{"compound": "non-crystalline HfO2 carrying 6.7 OH per nm² of surface", "system": "surface Hf atom (bonded to 7 O, and to O of the adsorbate; 2.5 Å below the adsorbate-free surface's top heavy atom) beside intact adsorbed Si(OEt)4, at a coverage of 0.84/nm²", "method": "r²SCAN ΔSCF on r²SCAN+rVV10 geometries", "remark": "its lab check passed, but had no case like this; one small patch, and a learned potential made the glass; a bond of the surface opens; less sure for a transition metal in a compound", "XPS chemical shift of Hf 4f7/2 from the substrate component [eV]": 0.56, "initial-state term of ΔEB(Hf 4f7/2) relative to the substrate line [eV]": 0.48, "Hf 4f7/2 core-level shift from the substrate line (final-state part only) [eV]": 0.08}